Computed values

Mn3Sb5O9I3 (space group P-1, triclinic) by r2SCAN+U+rVV10 shifted to the HSE06 gap -> refractive index at long wavelengths 2.22, electronic permittivity 4.91, refractive index at 589 nm 2.33, birefringence at long wavelengths 0.202, birefringence at 589 nm 0.270, Abbe number 14